Simulation summary

## amorphous In-Ga-Zn oxide (In:Ga:Zn = 2:1:1), O atom (bonded to 2 Ga and 1 Zn; to 2 Ga and 2 Zn without the defect; 3.10 Å from the defect) at interstitial H (charge -1; as H on metal; nearest metals In at 1.8 Å, Ga at 1.9 Å, Ga at 2.7 Å, Ga at 3.2 Å and In at 3.2 Å)
LAK on r2SCAN geometries results
remark: such values missed their lab check; a learned potential made the glass; the structure isn't a minimum in HSE06; usually not the lowest form at this charge; includes a lasting rearrangement of the glass
¹⁷O C_Q: 4.72 MHz